Simulation summary

formula, system, theory, remark, thermochemical threshold at 0 K [eV]
the gas-phase dissociative ionization e⁻ + GaH(OiPr) → Ga(OiPr) + H⁺ + 2 e⁻, -, B2GP-PLYP-D3(BJ)//ωB97X-D3(BJ), not checked against measurements, 14.54
gas-phase ion-pair formation e⁻ + Rh(CO)(PMe3) → Rh(CO)⁻ + PMe3⁺ + e⁻, -, r2SCAN-D4//ωB97X-D3(BJ), not checked against measurements, 8.02
the gas-phase dissociative ionization e⁻ + Mo(allyl)(CO)2 → Mo(allyl)(CO) + CO⁺ + 2 e⁻, -, r2SCAN-D4//ωB97X-D3(BJ), not checked against measurements; a ground state's spin is unsure, 15.87
CO⁺ + PtCl₂(CO) + 2e⁻ fragmentation channel of gas-phase PtCl₂(CO)₂ under electron impact, -, r2SCAN-D4//ωB97X-D3(BJ), not checked against measurements, 15.83
the gas-phase dissociative electron attachment e⁻ + NiF(acac) → Ni(acac) + F⁻, acac: acetylacetonato, PBE0-D3(BJ)//ωB97X-D3(BJ), not checked against measurements, 1.38
gas-phase dissociative electron attachment e⁻ + CMe → C⁻ + CH3, -, ωB97M-V//ωB97X-D3(BJ), not checked against measurements, 2.47
gas-phase dissociative electron attachment e⁻ + SnMe2(OMe)2 → SnMe(OMe)2 + CH3⁻, -, ωB97M-V//ωB97X-D3(BJ), not checked against measurements, 2.86
CH⁺ + CHCC + 2e⁻ fragmentation channel of gas-phase C₄H₂ under electron impact, parent molecule: butadiyne, r2SCAN-D4//ωB97X-D3(BJ), -, 19.72
gas-phase DEA reaction ZrCl₂Br₂ + e⁻ → ZrCl₂Br⁻ + Br, -, CCSD(T)//ωB97X-D3(BJ), not checked against measurements; a ground state's spin is unsure, 2.76
gas-phase dissociative ionization e⁻ + SeMe2 → SeMe⁺ + CH3 + 2 e⁻, -, r2SCAN-D4//ωB97X-D3(BJ), not checked against measurements, 11.25
gas-phase ion-pair formation e⁻ + In(NMe2) → In⁺ + NMe2⁻ + e⁻, -, r2SCAN-D4//ωB97X-D3(BJ), not checked against measurements, 7.84
gas-phase dissociative electron attachment e⁻ + SnMeCl3 → SnCl3 + CH3⁻, -, r2SCAN-D4//ωB97X-D3(BJ), not checked against measurements, 2.73